Relaxed structures from a DFT study of Ta on Ga's site in GaP (F-43m)

They can include metastable forms and reference structures, such as a clean host or a free molecule. Learned potentials proposed many of the starting structures, and made any amorphous part.

A periodic cell (Ga127P128Ta, net moment 2 μB), relaxed in r2SCAN:
256
Lattice="-10.9039 10.9039 10.9039 10.9039 -10.9039 10.9039 10.9039 10.9039 -10.9039" pbc="T T T"
Ga 10.901 8.156 -8.156
Ga 8.155 10.902 -8.156
P 6.815 6.815 -6.815
P 12.27 6.801 -6.801
P 9.539 9.539 -6.811
P 6.8 12.27 -6.801
Ga 5.452 5.453 -5.452
Ga 10.902 5.443 -5.443
Ga 8.177 8.177 -5.45
Ga 5.443 10.903 -5.443
P 6.816 4.09 -4.09
P 12.267 4.084 -4.084
P 4.09 6.817 -4.09
P 9.54 6.814 -4.087
P 6.813 9.541 -4.087
P 4.084 12.267 -4.084
Ga 5.456 2.727 -2.727
Ga 10.903 2.723 -2.723
Ga 16.353 2.727 -2.726
Ga 2.727 5.456 -2.727
Ga 8.178 5.452 -2.725
Ga 13.628 5.452 -2.725
Ga 5.451 8.179 -2.725
Ga 10.903 8.178 -2.726
Ga 2.722 10.904 -2.723
Ga 8.177 10.904 -2.726
Ga 5.451 13.629 -2.725
Ga 2.726 16.354 -2.726
P 1.398 1.399 -1.399
P 6.815 1.363 -1.363
P 12.267 1.362 -1.361
P 17.714 1.364 -1.364
P 4.103 4.103 -1.366
P 9.54 4.088 -1.362
P 14.991 4.09 -1.363
P 1.363 6.815 -1.363
P 6.819 6.82 -1.363
P 12.266 6.815 -1.363
P 4.088 9.541 -1.362
P 9.542 9.542 -1.363
P 1.361 12.267 -1.361
P 6.815 12.266 -1.363
P 4.089 14.991 -1.363
P 1.364 17.715 -1.364
Ta -0.001 0 0
Ga 5.452 0 0
Ga 10.903 0 0
Ga 16.354 0 0
Ga 2.747 2.748 0.002
Ga 8.177 2.726 0
Ga 13.629 2.726 0
Ga -0.001 5.453 0
Ga 5.46 5.461 0.002
Ga 10.903 5.452 0
Ga 2.726 8.178 0
Ga 8.18 8.181 0.001
Ga -0.001 10.904 0
Ga 5.451 10.904 0
Ga 2.726 13.63 0
Ga -0.001 16.355 0
P 1.398 -1.399 1.399
P 6.815 -1.363 1.363
P 12.267 -1.362 1.362
P 17.714 -1.364 1.365
P -1.399 1.399 1.399
P 4.092 1.364 1.365
P 9.54 1.362 1.362
P 14.992 1.363 1.363
P 1.364 4.093 1.365
P 6.816 4.09 1.363
P 12.266 4.088 1.363
P -1.364 6.815 1.363
P 4.089 6.816 1.363
P 9.541 6.815 1.363
P 1.361 9.54 1.362
P 6.815 9.542 1.363
P -1.362 12.267 1.362
P 4.088 12.267 1.363
P 1.362 14.992 1.363
P -1.365 17.715 1.365
Ga 5.456 -2.727 2.728
Ga 10.903 -2.723 2.723
Ga 16.353 -2.727 2.727
Ga 2.747 0.002 2.748
Ga 8.177 0 2.726
Ga 13.629 0 2.726
Ga 0.002 2.748 2.748
Ga 5.453 2.727 2.727
Ga 10.904 2.723 2.723
Ga 16.351 2.727 2.728
Ga -2.728 5.456 2.728
Ga 2.726 5.454 2.727
Ga 8.178 5.452 2.725
Ga 13.628 5.452 2.725
Ga 0 8.178 2.726
Ga 5.451 8.179 2.725
Ga 10.903 8.178 2.726
Ga -2.724 10.904 2.723
Ga 2.722 10.904 2.723
Ga 8.177 10.904 2.726
Ga -0.001 13.63 2.726
Ga 5.451 13.629 2.725
Ga -2.727 16.354 2.727
Ga 2.727 16.352 2.728
P 6.816 -4.09 4.09
P 12.267 -4.084 4.084
P 4.103 -1.366 4.103
P 9.54 -1.362 4.089
P 14.991 -1.363 4.09
P 1.364 1.364 4.093
P 6.816 1.363 4.09
P 12.266 1.362 4.089
P -1.367 4.103 4.103
P 4.088 4.089 4.089
P 9.54 4.084 4.084
P 14.99 4.09 4.09
P -4.091 6.817 4.09
P 1.362 6.816 4.09
P 6.813 6.814 4.087
P 12.266 6.814 4.088
P -1.363 9.541 4.089
P 4.083 9.541 4.084
P 9.54 9.541 4.089
P -4.085 12.267 4.084
P 1.362 12.267 4.089
P 6.813 12.267 4.088
P -1.364 14.991 4.09
P 4.09 14.991 4.09
Ga 10.902 -5.443 5.444
Ga 10.905 5.443 5.444
Ga 8.176 8.177 5.448
Ga -5.444 10.903 5.444
Ga 5.443 10.905 5.444
Ga 5.452 -5.453 5.453
Ga 2.727 -2.727 5.456
Ga 8.178 -2.725 5.452
Ga 13.628 -2.725 5.452
Ga -0.001 0 5.453
Ga 5.46 0.001 5.461
Ga 10.903 0 5.452
Ga -2.728 2.727 5.456
Ga 2.726 2.727 5.454
Ga 8.178 2.725 5.452
Ga 13.628 2.725 5.452
Ga -5.453 5.453 5.453
Ga 0.001 5.461 5.461
Ga 5.451 5.451 5.451
Ga -2.726 8.179 5.452
Ga 2.724 8.179 5.452
Ga -0.001 10.904 5.452
Ga -2.726 13.629 5.452
Ga 2.724 13.629 5.452
P 6.815 -6.815 6.815
P 12.27 -6.801 6.801
P 4.09 -4.09 6.817
P 9.54 -4.088 6.814
P 1.362 -1.363 6.816
P 6.819 -1.363 6.82
P 12.266 -1.363 6.816
P -1.364 1.363 6.816
P 4.089 1.363 6.817
P 9.541 1.363 6.816
P -4.091 4.09 6.817
P 1.362 4.09 6.816
P 6.813 4.087 6.814
P 12.266 4.088 6.814
P -6.816 6.815 6.815
P -1.364 6.82 6.82
P 4.086 6.814 6.814
P 9.537 6.801 6.801
P -4.088 9.541 6.814
P 1.362 9.542 6.816
P 6.8 9.538 6.801
P -6.801 12.27 6.801
P -1.363 12.266 6.816
P 4.087 12.267 6.814
Ga 10.901 -8.156 8.156
Ga 8.177 -5.45 8.177
Ga 5.451 -2.725 8.179
Ga 10.903 -2.726 8.178
Ga 2.726 0 8.178
Ga 8.18 0 8.181
Ga 0 2.726 8.178
Ga 5.451 2.725 8.179
Ga 10.903 2.726 8.178
Ga 8.176 5.448 8.177
Ga -2.726 5.452 8.179
Ga 2.724 5.452 8.179
Ga -5.45 8.177 8.177
Ga 0 8.181 8.181
Ga 5.447 8.177 8.177
Ga 10.905 8.156 8.156
Ga -8.156 10.902 8.156
Ga -2.727 10.904 8.178
Ga 2.725 10.904 8.178
Ga 8.155 10.906 8.156
P 9.539 -6.811 9.54
P 6.813 -4.088 9.541
P 4.088 -1.362 9.541
P 9.542 -1.364 9.542
P 1.361 1.362 9.54
P 6.815 1.363 9.542
P -1.363 4.088 9.541
P 4.083 4.084 9.541
P 9.54 4.089 9.541
P -4.088 6.814 9.541
P 1.362 6.815 9.542
P 6.8 6.801 9.538
P -6.812 9.539 9.54
P -1.364 9.542 9.542
P 4.088 9.541 9.541
P 9.504 9.505 9.505
Ga 8.155 -8.156 10.902
Ga 5.443 -5.443 10.903
Ga 2.722 -2.723 10.904
Ga 8.177 -2.726 10.904
Ga -0.001 0 10.904
Ga 5.451 0 10.904
Ga -2.724 2.723 10.904
Ga 2.722 2.723 10.904
Ga 8.177 2.726 10.904
Ga -5.444 5.443 10.903
Ga 5.443 5.443 10.905
Ga -0.001 5.452 10.904
Ga -8.157 8.156 10.902
Ga -2.727 8.178 10.904
Ga 2.725 8.178 10.904
Ga 8.155 8.156 10.906
P 6.8 -6.801 12.27
P 4.084 -4.084 12.267
P 1.361 -1.362 12.268
P 6.815 -1.363 12.266
P -1.362 1.362 12.268
P 4.088 1.362 12.267
P -4.085 4.084 12.267
P 1.362 4.088 12.267
P 6.813 4.088 12.267
P -6.801 6.801 12.27
P -1.363 6.815 12.266
P 4.087 6.814 12.267
Ga 5.451 -2.725 13.629
Ga 2.726 0 13.63
Ga -0.001 2.726 13.63
Ga 5.451 2.725 13.629
Ga -2.726 5.452 13.629
Ga 2.724 5.452 13.629
P 4.089 -1.363 14.992
P 1.362 1.363 14.993
P -1.364 4.09 14.992
P 4.09 4.09 14.991
Ga 2.726 -2.727 16.354
Ga -0.001 0 16.355
Ga -2.727 2.727 16.354
Ga 2.727 2.727 16.352
P 1.364 -1.364 17.715
P -1.365 1.364 17.715

A periodic cell (Ga127P128Ta, charge -1, net moment 1 μB), relaxed in r2SCAN:
256
Lattice="-10.9039 10.9039 10.9039 10.9039 -10.9039 10.9039 10.9039 10.9039 -10.9039" pbc="T T T"
Ga 10.903 10.902 -10.902
Ga 10.903 8.178 -8.177
Ga 8.176 10.905 -8.178
P 6.816 6.815 -6.814
P 12.266 6.815 -6.815
P 9.54 9.54 -6.815
P 6.817 12.269 -6.813
Ga 10.903 5.454 -5.453
Ga 8.176 8.177 -5.45
Ga 10.903 10.902 -5.453
Ga 5.46 5.448 -5.448
P 6.82 4.085 -4.085
P 12.265 4.092 -4.091
P 4.111 6.812 -4.074
P 9.54 6.815 -4.087
P 14.989 6.814 -4.087
P 6.816 9.542 -4.087
P 9.541 12.264 -4.091
P 6.813 14.992 -4.089
Ga 5.454 2.723 -2.723
Ga 10.904 2.729 -2.728
Ga 16.358 2.729 -2.728
Ga 8.18 5.45 -2.721
Ga 2.729 5.452 -2.728
Ga 13.628 5.453 -2.725
Ga 5.463 8.176 -2.717
Ga 10.903 8.178 -2.723
Ga 8.178 10.903 -2.725
Ga 5.448 13.627 -2.728
P 1.361 1.36 -1.36
P 6.814 1.361 -1.36
P 12.267 1.372 -1.37
P 17.724 1.367 -1.366
P 4.089 4.088 -1.362
P 9.54 4.086 -1.36
P 14.993 4.09 -1.363
P 6.822 6.815 -1.354
P 12.264 6.814 -1.359
P 4.09 9.54 -1.363
P 9.541 9.542 -1.359
P 6.812 12.265 -1.363
P 4.082 14.989 -1.366
Ga 5.452 -0.004 0.005
Ga 10.901 0.011 -0.01
Ga 16.363 0.004 -0.003
Ga 2.724 2.727 0.001
Ga 8.178 2.72 0.007
Ga 13.634 2.724 0.001
Ga 10.904 5.447 0.003
Ga 5.452 5.452 0.002
Ga 2.725 8.177 -0.004
Ga 8.182 8.177 0.006
Ga 13.623 8.179 0.006
Ga 5.449 10.902 0
Ga 2.721 13.625 -0.002
Ga 8.172 13.631 0.001
Ga -0.001 16.357 0.002
Ga 5.442 16.351 -0.003
P 12.282 -1.338 1.338
P 1.362 -1.364 1.364
P 6.808 -1.362 1.363
P 17.72 -1.363 1.363
P -1.364 1.365 1.363
P 4.085 1.365 1.362
P 9.535 1.36 1.367
P 15.016 1.379 1.361
P 1.36 4.092 1.362
P 6.811 4.089 1.364
P 12.267 4.084 1.365
P -1.361 6.818 1.361
P 4.086 6.816 1.363
P 9.542 6.813 1.367
P 14.991 6.814 1.364
P 1.359 9.537 1.361
P 6.815 9.541 1.364
P -1.363 12.263 1.362
P 4.079 12.258 1.363
P 1.361 14.991 1.363
P 6.789 14.977 1.361
P -1.364 17.719 1.364
P 4.086 17.718 1.363
Ga 5.453 -2.726 2.726
Ta 10.903 -2.726 2.727
Ga 16.353 -2.726 2.726
Ga 2.725 0.001 2.727
Ga 8.158 0.01 2.744
Ga 13.647 0.01 2.708
Ga -0.001 2.729 2.726
Ga 5.438 2.736 2.729
Ga 10.903 2.716 2.726
Ga 16.368 2.736 2.724
Ga 8.176 5.448 2.727
Ga 13.629 5.448 2.726
Ga -2.721 5.458 2.726
Ga 2.719 5.458 2.727
Ga -0.001 8.178 2.726
Ga 5.45 8.178 2.726
Ga 10.903 8.178 2.726
Ga -2.721 10.898 2.727
Ga 2.719 10.898 2.726
Ga 8.176 10.908 2.726
Ga -0.001 13.627 2.726
Ga 5.438 13.62 2.724
Ga -2.728 16.354 2.727
Ga 2.725 16.354 2.726
P 6.808 -4.09 4.09
P 12.281 -4.114 4.115
P 4.086 -1.363 4.089
P 14.997 -1.362 4.09
P 9.524 -1.338 4.115
P 1.361 1.365 4.089
P 6.789 1.379 4.092
P 12.27 1.36 4.086
P -1.363 4.092 4.091
P 4.079 4.098 4.09
P 9.539 4.084 4.088
P 14.995 4.089 4.089
P -4.089 6.816 4.09
P 1.359 6.818 4.092
P 6.815 6.814 4.088
P 12.263 6.813 4.086
P -1.361 9.537 4.092
P 4.086 9.54 4.09
P 9.542 9.543 4.086
P -4.081 12.258 4.09
P 1.36 12.263 4.091
P 6.811 12.267 4.089
P -1.364 14.991 4.089
P 4.085 14.991 4.091
Ga 5.452 -5.448 5.448
Ga 16.353 -0.004 5.448
Ga 13.627 2.72 5.445
Ga 10.901 5.447 5.45
Ga 8.182 8.179 5.447
Ga 13.623 8.177 5.447
Ga 10.901 -5.463 5.462
Ga 2.725 -2.725 5.453
Ga 8.158 -2.71 5.461
Ga 13.647 -2.742 5.461
Ga 5.442 0.004 5.456
Ga 10.904 0.011 5.462
Ga -2.726 2.727 5.452
Ga 2.721 2.73 5.455
Ga 8.172 2.724 5.452
Ga -0.003 5.455 5.457
Ga 5.449 5.454 5.453
Ga 16.354 5.452 5.451
Ga -2.727 8.177 5.457
Ga 2.725 8.179 5.457
Ga -5.452 10.902 5.453
Ga 0 10.901 5.457
Ga 5.452 10.904 5.451
Ga -2.724 13.625 5.455
Ga 2.724 13.629 5.452
P 6.814 -6.813 6.813
P 12.267 -6.823 6.823
P 9.536 -4.086 6.811
P 1.361 -1.363 6.817
P 6.79 -1.361 6.83
P 12.27 -1.366 6.811
P 4.082 1.367 6.819
P 9.538 1.372 6.823
P 14.991 1.361 6.813
P 1.362 4.092 6.818
P 6.812 4.09 6.816
P 12.266 4.086 6.812
P -1.365 6.816 6.821
P 4.09 6.816 6.816
P 9.541 6.814 6.812
P 14.983 6.815 6.807
P -4.093 9.54 6.816
P 1.363 9.539 6.821
P 6.822 9.541 6.807
P -6.815 12.265 6.816
P -1.364 12.264 6.818
P 4.089 12.267 6.815
Ga 10.904 -8.181 8.181
Ga 8.179 -5.445 8.172
Ga 5.439 -2.724 8.187
Ga 10.903 -2.726 8.167
Ga 2.721 0.002 8.183
Ga 8.172 0 8.176
Ga 13.627 -0.007 8.172
Ga -0.003 2.723 8.176
Ga 5.448 2.729 8.181
Ga 10.901 2.729 8.181
Ga 13.625 5.45 8.174
Ga -2.732 5.452 8.181
Ga 2.723 5.459 8.185
Ga 8.178 5.453 8.178
Ga -5.465 8.176 8.169
Ga -0.001 8.178 8.189
Ga 5.463 8.18 8.169
Ga 10.903 8.178 8.176
Ga -8.18 10.903 8.178
Ga -2.725 10.897 8.185
Ga 2.729 10.904 8.181
Ga 8.18 10.906 8.174
P 9.54 -6.812 9.538
P 6.811 -4.088 9.541
P 12.266 -4.088 9.536
P 4.079 -1.363 9.55
P 9.539 -1.364 9.536
P 1.362 1.365 9.544
P 6.813 1.364 9.542
P 12.265 1.36 9.538
P -1.366 4.08 9.534
P 4.087 4.091 9.544
P 9.541 4.092 9.544
P -4.114 6.812 9.527
P 1.366 6.818 9.545
P 6.816 6.814 9.54
P 12.265 6.815 9.54
P -6.819 9.542 9.54
P -1.368 9.538 9.545
P 4.111 9.543 9.527
P 9.54 9.541 9.54
Ga 8.18 -8.174 10.902
Ga 5.452 -5.45 10.904
Ga 10.904 -5.449 10.899
Ga 8.177 -2.725 10.9
Ga -0.003 0.004 10.907
Ga 5.45 0 10.906
Ga 10.901 -0.003 10.899
Ga 2.723 2.732 10.911
Ga 8.178 2.725 10.905
Ga 0 5.441 10.894
Ga 5.449 5.456 10.909
Ga -8.178 8.177 10.903
Ga -2.746 8.161 10.895
Ga 2.743 8.194 10.895
Ga 8.176 8.178 10.903
P -1.38 6.79 12.242
P 6.823 -6.806 12.267
P 1.359 -1.361 12.271
P 6.815 -1.364 12.267
P -1.365 1.367 12.269
P 4.091 1.363 12.268
P 1.366 4.092 12.271
P 6.817 4.087 12.266
P 4.094 6.814 12.267
Ga 5.451 -2.726 13.63
Ga 2.725 0.004 13.631
Ga -0.001 2.736 13.63
Ga 5.464 2.716 13.633
Ga -2.746 5.442 13.612
Ga 2.743 5.442 13.648
P 4.087 -1.363 14.992
P 1.363 1.367 14.992
P -1.369 4.092 14.99
P 4.112 4.073 14.996
Ga -2.725 2.732 16.349
Ga 0 0.005 16.354
Ga 2.73 2.728 16.356
P 1.36 -1.362 17.716
P -1.364 1.366 17.716
